Relaxed structures from a DFT study of N on O's site next to N on O's site in Si2N2O (Cmc21)

They can include metastable forms, forms that only their symmetry keeps from distorting, and reference structures, such as a clean host or a free molecule. Many lattices were held, and may come from another functional. Learned potentials proposed many of the starting structures, and made any amorphous part.

A supercell with the defect (66 N, 30 O and 64 Si atoms, charge +1, net moment 1 μB), relaxed in HSE06:
160
Lattice="4.4423 8.2515 -9.7118 -4.4423 -8.2515 -9.7118 -13.327 -2.7505 0" pbc="T T T"
N -2.013 -0.685 -18.636
Si -11.745 -3.578 -16.985
Si -10.509 -0.824 -17
Si -7.328 -0.832 -17.016
Si -1.588 -0.829 -16.978
O -8.922 -1.133 -16.855
O -13.33 -3.883 -16.818
N -11.403 -2.067 -16.229
N -6.428 -2.078 -16.244
N -2.488 -2.081 -16.233
N -6.921 0.665 -16.245
N -1.943 0.682 -16.227
Si -7.328 -4.665 -14.585
Si -10.48 -4.649 -14.567
Si -11.773 -1.905 -14.556
Si -6.027 -1.929 -14.579
Si -2.878 -1.923 -14.567
Si -10.442 0.822 -14.575
Si -7.299 0.816 -14.577
Si -1.59 0.842 -14.553
O -8.9 -4.348 -14.332
O -4.453 -1.613 -14.346
O -8.87 1.143 -14.345
O -0.018 1.171 -14.309
N -10.911 -6.133 -13.819
N -11.398 -3.408 -13.807
N -6.397 -3.436 -13.82
N -2.492 -3.43 -13.815
N -10.83 -0.674 -13.812
N -6.937 -0.686 -13.814
N -1.974 -0.669 -13.812
N -6.384 2.061 -13.813
N -2.525 2.087 -13.816
Si -10.559 -6.257 -12.151
Si -7.429 -6.264 -12.182
Si -6.007 -3.578 -12.153
Si -1.538 4.684 -12.152
Si -2.87 -3.575 -12.147
Si -11.793 -3.542 -12.136
Si -10.45 -0.835 -12.141
Si -7.312 -0.844 -12.144
Si -1.605 -0.815 -12.141
Si -6.04 1.908 -12.14
Si -2.88 1.945 -12.139
Si 1.618 4.658 -12.143
O -8.99 -6.487 -11.968
O -13.361 -3.87 -11.904
O -4.439 -3.915 -11.905
O -8.882 -1.177 -11.905
O -4.459 1.667 -11.874
O 0.04 4.379 -11.909
N -15.269 -7.569 -11.395
N -11.366 -7.541 -11.37
N -10.904 -4.779 -11.361
N -6.923 -4.819 -11.392
N -6.378 -2.075 -11.39
N -2.513 -2.066 -11.387
N -11.396 -2.048 -11.381
N -10.804 0.671 -11.377
N -6.942 0.661 -11.383
N -1.975 0.69 -11.383
N -6.498 3.391 -11.364
N -2.458 3.443 -11.393
N 2.051 6.146 -11.362
Si -16.044 -10.255 -9.802
Si -6.176 -7.502 -9.799
Si -14.95 -7.424 -9.716
Si -11.773 -7.433 -9.709
Si -10.466 -4.679 -9.708
Si -7.274 -4.675 -9.719
Si -11.748 -1.92 -9.704
Si -6.015 -1.918 -9.716
Si -2.877 -1.909 -9.714
Si -10.444 0.813 -9.703
Si -7.311 0.815 -9.709
Si -1.572 0.831 -9.716
Si -6.005 3.54 -9.709
Si -2.851 3.576 -9.726
Si -1.565 6.325 -9.721
Si 1.577 6.286 -9.701
O -13.366 -7.211 -9.451
O -8.864 -4.466 -9.477
O -4.447 -1.59 -9.465
O 0.002 1.137 -9.467
O -8.877 1.158 -9.462
O -4.436 3.877 -9.539
O 0.013 6.62 -9.498
N -11.356 -8.932 -8.965
N -6.391 -3.422 -8.955
N -2.503 -3.416 -8.956
N -6.947 -0.69 -8.958
N -1.948 -0.675 -8.957
N -6.38 2.051 -8.952
N -2.487 2.074 -8.956
N -1.954 4.825 -8.962
N -15.47 -8.909 -8.941
N -10.891 -6.169 -8.947
N -6.757 -6.159 -8.938
N -11.34 -3.414 -8.94
N -10.821 -0.688 -8.946
N -6.865 4.816 -8.928
N 1.953 4.797 -8.946
Si -10.455 -6.334 -7.295
Si -7.275 -6.319 -7.282
Si -11.736 -3.582 -7.278
Si -6.012 -3.567 -7.281
Si -2.868 -3.566 -7.28
Si -10.45 -0.839 -7.274
Si -7.307 -0.826 -7.282
Si -1.558 -0.824 -7.291
Si -6.01 1.921 -7.279
Si -2.867 1.919 -7.287
Si -1.586 4.675 -7.291
Si 1.566 4.663 -7.277
O -8.861 -6.639 -7.145
O -13.313 -3.892 -7.053
O -4.44 -3.894 -7.044
O -8.877 -1.154 -7.028
O -4.439 1.601 -7.039
O -0.011 4.368 -7.044
N -15.283 -7.569 -6.53
N -10.827 -4.831 -6.515
N -6.944 -4.806 -6.526
N -11.366 -2.082 -6.506
N -6.362 -2.055 -6.531
N -2.464 -2.069 -6.522
N -10.844 0.669 -6.528
N -6.943 0.688 -6.539
N -1.944 0.676 -6.521
N -6.392 3.433 -6.528
N -2.501 3.43 -6.537
Si -7.326 -4.645 -4.851
Si -5.961 -1.907 -4.866
Si -10.465 0.826 -4.866
Si -7.312 0.838 -4.871
Si -1.562 0.847 -4.856
Si -10.473 -4.677 -4.844
Si -11.765 -1.913 -4.848
Si -2.814 -1.928 -4.849
O -8.905 -4.311 -4.596
O -4.383 -1.6 -4.605
O -8.891 1.11 -4.622
O 0 1.206 -4.611
N -11.464 -3.453 -4.077
N -6.368 -3.414 -4.111
N -2.452 -3.43 -4.096
N -10.823 -0.685 -4.103
N -1.852 -0.692 -4.078
N -6.839 -0.639 -4.116
N -2.521 2.07 -4.116
Si -10.329 -0.773 -2.468
Si -7.202 -0.787 -2.452
Si -11.643 -3.491 -2.382
Si -1.685 -0.736 -2.382
O -8.77 -1.049 -2.276
N -13.329 -3.134 -1.724
N -10.983 -2.111 -1.655
N -6.342 -2.056 -1.686
N -2.35 0.642 -1.657
N -0.003 0.486 -0.662
